DFT results

According to ωB97X-D3(BJ), the addition WO2Cl2(g) + HBr(g) → WO(OH)BrCl2(g) has a q(W) (Hirshfeld, reactant 1) of 0.78 e, a length of the reacting H–Br bond in the second reactant of 1.42 Å and a BO_Mayer(H–Br) of the reacting bond in reactant 2 of 0.99.